Computed values

## rutile-type silicon(IV) oxide
rigid-ion Morse (force field) results
energy relative to the C2221 structure: 195.7 meV/atom

## orthorhombic perovskite barium metatitanate
PBEsol results
remark: doubtful: it includes the strain energy of another functional's geometry
energy relative to the C2221 structure: -7.16 meV/atom

## berlinite-type gallium(III) phosphate
MACE-MPA-0 (machine-learned potential) results
energy relative to the C2221 structure: 8.68 meV/atom